wurtzite gallium mononitride (P6_3mc, hexagonal), defect pair of a Be atom occupying a Ga lattice site and a P atom occupying a N lattice site (Be_Ga–P_N), charge -1, atom: Ga with 3 N at 1.94 to 1.95 Å and 1 P at 2.20 Å, 2.2 Å from the defect | r2SCAN | net Bader charge on Ga in the ground state: 1.40 e | Δq_Bader(Ga) relative to the pristine bulk: -0.21 e